Calculated properties

transition-state theory on HSE06-D3(BJ)//r²SCAN+rVV10 gives the reaction HfCl4 → HfCl4* (between the inhibitors) at a full inhibitor layer of aniline (bound by aniline → aniline*; 3.3 per nm²), less one molecule per cell, on amorphous HfO2 with 6.7 F per nm² (1.19 nm² cell, gas at 10 Pa) (remark: not checked against measurements; a lower path may exist; from a constrained structure, not a true saddle; one patch of a glass that a learned potential made; the product can fall back, so it assumes a further step that takes 1 s; the slab has a lower form; the top may be a constrained point on the way into the layer; with estimated vibrations) a lg(r$_{net}$ / s⁻¹) per site, competing pathways excluded, T = 150 °C of 4.1, a lg(r$_{net}$ / s⁻¹) per site, competing pathways excluded, T = 250 °C of 4.1 and a lg(r$_{net}$ / s⁻¹) per site, competing pathways excluded, T = 350 °C of 3.4.
transition-state theory on r²SCAN+rVV10 gives the reaction TiI4 → TiI3* + I* at a full inhibitor layer of butanethiol (bound by BuSH → C4H9S* + ½ H2; 5.7 per nm²) on bare Ru(0001) (1.57 nm² cell, gas at 10 Pa) (remark: not checked against measurements; from a constrained structure, not a true saddle; its electronic state is in doubt; the final products' energy is unknown; the inhibitors move aside, over an unknown barrier; the top may be a constrained point on the way into the layer; with estimated vibrations) a lg(r$_{net}$ / s⁻¹) per site, competing pathways excluded, T = 250 °C of -30.0, a lg(r$_{net}$ / s⁻¹) per site, competing pathways excluded, T = 400 °C of -23.6 and a lg(r$_{net}$ / s⁻¹) per site, competing pathways excluded, T = 550 °C of -19.4.
transition-state theory on rev-vdW-DF2//r²SCAN+rVV10 gives the reaction RuO4 → RuO3* + O* on half-monolayer Cl adsorbed in the fourfold hollows of Cu(100) (c(2×2) overlayer) (lateral cell area 1.01 nm², under 10 Pa of gas) (remark: this method missed its lab check on sticking probabilities; a higher saddle may lie on the way; other bonds change too; the product can fall back, so it assumes a further step that takes 1 s; the saddle may be that of another motion; with estimated vibrations) a lg(r$_{net}$ / s⁻¹) per site, competing pathways excluded, T = 150 °C of -14.0, a lg(r$_{net}$ / s⁻¹) per site, competing pathways excluded, T = 250 °C of -13.7, a lg(r$_{net}$ / s⁻¹) per site, competing pathways excluded, T = 350 °C of -13.5 and a lg(r$_{net}$ / s⁻¹) per site, competing pathways excluded, T = 450 °C of -13.3.
transition-state theory on ωB97M-V//r²SCAN+rVV10 gives the reaction O-[C3H9Si]* + Ir(MeCp)(chd) → O-Ir(chd)* + [C3H9Si]MeCp (Ir(MeCp)(chd) = (1,3-cyclohexadiene)(methylcyclopentadienyl)iridium) at a full inhibitor layer of (dimethylamino)trimethylsilane (bound by SiMe3(NMe2) + H* → SiC3H9* + C2H7N; 0.7 per nm²) on model SiOCH: methylated a-SiO$_{2}$, 2.8 Si-CH$_{3}$ nm⁻², 1.4 OH nm⁻² (lateral cell area 1.45 nm², under 10 Pa of gas) (remark: not checked against measurements; a higher saddle may lie on the way; one patch of a glass that a learned potential made; the slab may have a lower form; with estimated vibrations) a lg(r$_{net}$ / s⁻¹) per site, competing pathways excluded, T = 150 °C of -34.6, a lg(r$_{net}$ / s⁻¹) per site, competing pathways excluded, T = 250 °C of -28.2 and a lg(r$_{net}$ / s⁻¹) per site, competing pathways excluded, T = 350 °C of -23.9.
transition-state theory on rev-vdW-DF2//r²SCAN+rVV10 gives the reaction Hf(NMe2)4 → Hf(NMe2)3* + NMe2* (Hf(NMe2)4 = tetrakis(dimethylamido)hafnium) at a full inhibitor layer of butyltrihydroxysilane (bound by Si(nBu)(OH)3 → SiC4H11O3* + ½ H2; 5.4 per nm²), less one molecule per cell, on bare W(110) (1.48 nm² cell, gas at 10 Pa) (remark: not checked against measurements; from a constrained structure, not a true saddle; the final products' energy is unknown; the inhibitors move aside, over an unknown barrier; the reference layer relaxed to a lower form; with estimated vibrations) a lg(r$_{net}$ / s⁻¹) per site, competing pathways excluded, T = 150 °C of -69.0, a lg(r$_{net}$ / s⁻¹) per site, competing pathways excluded, T = 250 °C of -57.1 and a lg(r$_{net}$ / s⁻¹) per site, competing pathways excluded, T = 350 °C of -49.1.
transition-state theory on optB88-vdW//r²SCAN+rVV10 gives the reaction Ru(EtCp)2 → C14H17Ru* + H* (by C-H scission, on the surface's metal atoms; Ru(EtCp)2 = bis(ethylcyclopentadienyl)ruthenium) at a full inhibitor layer of butylsilane (bound by SiH3(nBu) → SiC4H11* + ½ H2; 5.6 per nm²) on bare TiN(100) surface (lateral cell area 1.78 nm², under 10 Pa of gas) (remark: not checked against measurements; a structure isn't fully relaxed; from a constrained structure, not a true saddle; the final products' energy is unknown; the inhibitors move aside, over an unknown barrier; with estimated vibrations) a lg(r$_{net}$ / s⁻¹) per site, competing pathways excluded, T = 150 °C of -74.5, a lg(r$_{net}$ / s⁻¹) per site, competing pathways excluded, T = 250 °C of -60.4 and a lg(r$_{net}$ / s⁻¹) per site, competing pathways excluded, T = 350 °C of -50.9.